Simulation summary

| Crystal | Symmetry | System | Functional | Theoretical bandgap energy [eV] |
|---|---|---|---|---|
| Pb8AgCuAu2Ni4 | C2/m | P = 3 GPa | vdW-DF2 | 0.00 |